First-principles data

A-gadolinium oxide, (0001) surface plane, 17.5 Å film; DFT (PBEsol); largest local magnetic moment (spin contribution) 6.761 μ_B
cobalt metastannate (CoSnO3) [R32]; PW91; largest local magnetic moment (spin contribution) 2.535 μ_B
fergusonite YNbO4 [C2/c], N substituting for O (4-fold site), 6.25% N; DFT (PBE) (remark: doubtful); largest local magnetic moment (spin contribution) 0.454 μ_B
SrNiO2 [Cmcm], (001) surface plane, 5.6 Å film; r²SCAN+rVV10; largest local magnetic moment (spin contribution) 1.525 μ_B
MnRh2O4 [Fd-3m]; HSEsol (remark: not the ground state); largest local magnetic moment (spin contribution) 4.056 μ_B
magnesium titanate (MgTiO3), neutral Ti_Mg in a sheet, 30-atom cell; r2SCAN meta-GGA (remark: doubtful); largest local magnetic moment (spin contribution) 0.539 μ_B
Ta2C, (10-10) film, about 8 Å thick, with Ti for the outermost Ta; r2SCAN meta-GGA (remark: doubtful: differences from other cells or methods may come from unequal k-meshes, smearings or other settings); largest local magnetic moment (spin contribution) 0.481 μ_B
cubic double perovskite barium magnesium rhenium oxide; rSCAN; largest local magnetic moment (spin contribution) 0.806 μ_B